First-principles data

A neutral vacant Zn site (Va_Zn) (site 2 of 4) in CdZnSSe [R3m] (pure-element reservoirs, 48-atom supercell) was studied in r2SCAN, where its defect formation energy equals 4.13 eV. Neutral P on the Sb site (P_Sb) (site 2 of 5) in In5AlPSb5 [P1] (pure-element reservoirs, 36-atom supercell) was studied in LDA (remark: doubtful: it includes the strain energy of another functional's geometry), where its defect formation energy equals 0.18 eV. Within SCAN, neutral P on the Mn site (P_Mn) in MnPdP [P31m] (pure-element reservoirs, 27-atom supercell) (remark: doubtful: it includes the strain energy of another functional's geometry) is found to have a defect formation energy of 2.58 eV. A neutral vacant Cu site (Va_Cu) in Ba3Mg2Cu2Sb4 [P-3m1] (pure-element reservoirs, 44-atom supercell) was studied in r²SCAN+D3(BJ), where its defect formation energy equals 0.27 eV. Within PBEsol, neutral Ni on the Zn site (Ni_Zn) in ZrNi2Zn3 [P6/mmm] (pure-element reservoirs, 36-atom supercell) is found to have a defect formation energy of 0.18 eV. A neutral Pt vacancy (site 4 of 5) in Pt5Cu3 [P1] (24-atom cell, Cu-rich) was studied in r²SCAN+rVV10, where its defect formation energy equals 1.29 eV. A neutral C interstitial defect (C_i) in Nb14WRh [Cmmm] (pure-element reservoirs, 32-atom supercell) was studied in PET-OMat-S (machine-learned potential), where its defect formation energy equals -0.25 eV. Within PBEsol, a neutral vacant Cu site (Va_Cu) (site 1 of 3) in Rh3Cu5 [R-3m] (supercell size: 32 atoms, chemical potential limit: Cu-rich) is found to have a defect formation energy of 1.85 eV. Within r²SCAN+rVV10, a neutral vacant Ca site (Va_Ca) in Ca2Ag3Ga4Al [P-4m2] (pure-element reservoirs, 30-atom supercell) is found to have a defect formation energy of 3.40 eV. Within GAM, a neutral vacant Ni site (Va_Ni) (6-fold site) in Ti6Ni7 [R-3m] (supercell size: 52 atoms, chemical potential limit: Ti-rich) (remark: doubtful: it includes the strain energy of another functional's geometry) is found to have a defect formation energy of 2.21 eV. A neutral H interstitial defect (H_i) in TaW7 [P-4m2] (supercell size: 32 atoms, chemical potential limit: W-rich) was studied in PBEsol, where its defect formation energy equals 0.08 eV. Within PET-OMAD-S (machine-learned potential), neutral Ir on the Pt site (Ir_Pt) (next to 2 Ir and 10 Pt) in IrPt7 [Fm-3m] (supercell size: 32 atoms, chemical potential limit: Pt-rich) is found to have a defect formation energy of -0.13 eV. A neutral vacant Ga site (Va_Ga) (site 4 of 6) in Ga6AlP6As [R3m] (pure-element reservoirs, 42-atom supercell) was studied in r2SCAN (remark: doubtful), where its defect formation energy equals 3.69 eV. Neutral Cd on the Zn site (Cd_Zn) in ordered Cd0.5Zn0.5Se [I-42d] (pure-element reservoirs, 32-atom supercell) was studied in HSE06, where its defect formation energy equals 0.29 eV. A neutral vacant Pd site (Va_Pd) (site 1 of 4) in Pd7In3 [C2/m] (supercell size: 30 atoms, chemical potential limit: Pd-rich) was studied in HSE06 (remark: doubtful: it includes the strain energy of another functional's geometry), where its defect formation energy equals 1.48 eV. Within rVV10, a neutral S vacancy (site 2 of 3) in NbW3S3Se5 [Pm] (24-atom cell, from the pure elements) is found to have a defect formation energy of 3.54 eV. Within PET-OMat-S (machine-learned potential), a neutral vacant Y site (Va_Y) (site 2 of 3) in Y3Sc2InN6 [P4mm] (pure-element reservoirs, 48-atom supercell) is found to have a defect formation energy of 7.98 eV. Within HSE06, a neutral Si vacancy in Co5Si3 [P63/mcm] (32-atom cell, Co-rich) (remark: doubtful: it includes the strain energy of another functional's geometry) is found to have a defect formation energy of -0.54 eV. A neutral Pt vacancy in TiTa5Pt2 [P-4m2] (32-atom cell, from the pure elements) was studied in r2SCAN, where its defect formation energy equals 5.73 eV. A neutral vacant P site (Va_P) (4-fold site) in Ba3Cu4P4 [P-3m1] (pure-element reservoirs, 33-atom supercell) was studied in PET-OMAD-S (machine-learned potential), where its defect formation energy equals 0.69 eV. A neutral O vacancy (next to 1 Hf, 1 Ti and 1 Zr) in HfZr2TiO8 [C2/m] (36-atom cell, from the pure elements) was studied in AM05 (remark: doubtful: it includes the strain energy of another functional's geometry), where its defect formation energy equals 6.56 eV. A neutral Ag self-interstitial (Ag_i) in Sr2Pd3AgBi4 [P-4m2] (pure-element reservoirs, 30-atom supercell) was studied in PET-MAD-S 1.6 (machine-learned potential), where its defect formation energy equals 0.96 eV. Within HSE06, a neutral Gd vacancy in GdBiO3 [Cm] (30-atom cell, from the pure elements) (remark: doubtful: it includes the strain energy of another functional's geometry) is found to have a defect formation energy of 11.93 eV. Within r2SCAN, a neutral vacant Ru site (Va_Ru) in Ti2MoRu [P4/mmm] (pure-element reservoirs, 32-atom supercell) is found to have a defect formation energy of 3.42 eV.